Computed values

crystal; case; functional; remark; out-of-plane IR intensity per cell [km/mol]
α-cristobalite SiO2(101) slab bearing 4.9 single silanols (≡Si-OH) per square nanometer of surface; band of the Si-O stretch of OH bonded to Si (one mode per cell) at the reacting site after the step O-Hf(C5H5)(NMe2)(OH)* + H2O → O-Hf(C5H5)(OH)2* + HNMe2 (earlier: HfCp(NMe2)3 binds at O-H and loses NMe2 as HNMe2, then H2O replaces the grafted group's NMe2 with OH, releasing HNMe2), supercell cross-section 1.6 nm²; rev-vdW-DF2; "not checked against measurements; the product may have lower forms"; 50